{"formula": "Pt2PdSi", "sg": "Cmcm", "xc": "the Boltzmann equation for a metal (r2SCAN, scaled by Ziman's formula, with PBEsol's spin-orbit correction)", "phonon-limited resistivity at 77 K from the Ziman formula (r2SCAN, including any spin-orbit correction) [micro-ohm cm]": 3.71}
{"formula": "Pd3Pb2Sb", "sg": "Cmc21", "xc": "the Boltzmann equation for a metal (r2SCAN, scaled by Ziman's formula, with PBEsol's spin-orbit correction)", "phonon-limited resistivity at 77 K from the Ziman formula (r2SCAN, including any spin-orbit correction) [micro-ohm cm]": 10.22}
{"formula": "Zr3TlO", "sg": "Cmcm", "xc": "the Boltzmann equation for a metal (r2SCAN, scaled by Ziman's formula, with PBEsol's spin-orbit correction)", "phonon-limited resistivity at 77 K from the Ziman formula (r2SCAN, including any spin-orbit correction) [micro-ohm cm]": 11.86}
{"formula": "tetragonal Zr2WSi2 (zirconium tungsten silicide)", "sg": "#127", "xc": "the Boltzmann equation for a metal (r2SCAN, scaled by Ziman's formula, with PBEsol's spin-orbit correction)", "phonon-limited resistivity at 77 K from the Ziman formula (r2SCAN, including any spin-orbit correction) [micro-ohm cm]": 7.87}
{"formula": "orthorhombic Ta3GaSi (tantalum gallium silicide)", "sg": "#65", "xc": "the Boltzmann equation for a metal (r2SCAN, scaled by Ziman's formula, with PBEsol's spin-orbit correction)", "phonon-limited resistivity at 77 K from the Ziman formula (r2SCAN, including any spin-orbit correction) [micro-ohm cm]": 7.01}
{"formula": "orthorhombic intermetallic CaPtZn2", "sg": "#63", "case": "spin-orbit: if heavy", "xc": "the Boltzmann equation for a metal (r2SCAN, scaled by Ziman's formula, with PBEsol's spin-orbit correction)", "phonon-limited resistivity at 77 K from the Ziman formula (r2SCAN, including any spin-orbit correction) [micro-ohm cm]": 8.31}
{"formula": "La4SnSe3", "sg": "I4/mmm", "xc": "the Boltzmann equation for a metal (r2SCAN, scaled by Ziman's formula, with PBEsol's spin-orbit correction)", "phonon-limited resistivity at 77 K from the Ziman formula (r2SCAN, including any spin-orbit correction) [micro-ohm cm]": 5.61}
{"formula": "Y3SnC", "sg": "Pm-3m", "xc": "the Boltzmann equation for a metal (r2SCAN, scaled by Ziman's formula, with PBEsol's spin-orbit correction)", "phonon-limited resistivity at 77 K from the Ziman formula (r2SCAN, including any spin-orbit correction) [micro-ohm cm]": 5.12}
{"formula": "AlB2-type hafnium diboride", "sg": "#191", "xc": "the Boltzmann equation for a metal (r2SCAN, scaled by Ziman's formula, with PBEsol's spin-orbit correction)", "phonon-limited resistivity at 77 K from the Ziman formula (r2SCAN, including any spin-orbit correction) [micro-ohm cm]": 0.46}
{"formula": "tetragonal intermetallic MgPd2Pt5", "sg": "#139", "xc": "the Boltzmann equation for a metal (r2SCAN, scaled by Ziman's formula, with PBEsol's spin-orbit correction)", "phonon-limited resistivity at 77 K from the Ziman formula (r2SCAN, including any spin-orbit correction) [micro-ohm cm]": 4.23}
{"formula": "ScZrNi2Sn2", "sg": "R3m", "xc": "the Boltzmann equation for a metal (r2SCAN, scaled by Ziman's formula, with PBEsol's spin-orbit correction)", "phonon-limited resistivity at 77 K from the Ziman formula (r2SCAN, including any spin-orbit correction) [micro-ohm cm]": 8.10}
{"formula": "rhombohedral Pd3Te4 (palladium telluride)", "sg": "#166", "xc": "the Boltzmann equation for a metal (r2SCAN, scaled by Ziman's formula, with PBEsol's spin-orbit correction)", "phonon-limited resistivity at 77 K from the Ziman formula (r2SCAN, including any spin-orbit correction) [micro-ohm cm]": 5.10}
{"formula": "tetragonal Ta4NbC4 (tantalum niobium carbide)", "sg": "#87", "xc": "the Boltzmann equation for a metal (r2SCAN, scaled by Ziman's formula, with PBEsol's spin-orbit correction)", "phonon-limited resistivity at 77 K from the Ziman formula (r2SCAN, including any spin-orbit correction) [micro-ohm cm]": 5.12}
{"formula": "hexagonal Ti6Sn2P (titanium tin phosphide)", "sg": "#189", "xc": "the Boltzmann equation for a metal (r2SCAN, scaled by Ziman's formula, with PBEsol's spin-orbit correction)", "phonon-limited resistivity at 77 K from the Ziman formula (r2SCAN, including any spin-orbit correction) [micro-ohm cm]": 7.33}
{"formula": "tetragonal intermetallic TaPt", "sg": "#123", "xc": "the Boltzmann equation for a metal (r2SCAN, scaled by Ziman's formula, with PBEsol's spin-orbit correction)", "phonon-limited resistivity at 77 K from the Ziman formula (r2SCAN, including any spin-orbit correction) [micro-ohm cm]": 1.84}
{"formula": "cubic intermetallic TaNb12In3", "sg": "#202", "case": "spin-orbit: if heavy", "xc": "the Boltzmann equation for a metal (r2SCAN, scaled by Ziman's formula, with PBEsol's spin-orbit correction)", "phonon-limited resistivity at 77 K from the Ziman formula (r2SCAN, including any spin-orbit correction) [micro-ohm cm]": 26.37}